First-principles data

vdW-DF2 gives Mo(C₆H₆)₂/Mo(110), clean surface (associative (non-dissociative) adsorption at 0.89 nm⁻²) (remark: partly dissociated, with a bond stretched by over 18%) a shortest bond from adsorbate Mo to surface Mo of 2.55 Å.

LAK on r²SCAN geometries predicts that an In atom (bonded to 6 O; 3.52 Å from the defect) at an O vacancy with one H 2.7 Å away (charge -1; as H on metal; the missing O was bonded to 4 In; the metals nearest to the vacant site are In at 1.9 Å, In at 2.3 Å, In at 2.6 Å, In at 2.7 Å and In at 2.8 Å) in amorphous In-Ga-Zn-O (In:Ga:Zn = 3:1:1) (remark: such values missed their lab check, which had only other elements; a learned potential made the glass; it may ionize in a larger cell; metals trap two of the electrons, and in HSE06 such forms are almost never as stable as charge +1) has a quadrupole coupling C_Q of ¹¹⁵In of 365 MHz.